Simulation summary

r2SCAN meta-GGA predicts that In2AlN3 [I-4m2] (+3.6% uniaxial deformation along [001]) has a computed min. direct gap of 0.792 eV.
When ZnO (P63mc) is measured, the band gap is 3.2 eV (bulk). PBE0@PBE predicts that wurtzite ZnO has a computed min. direct gap of 3.312 eV.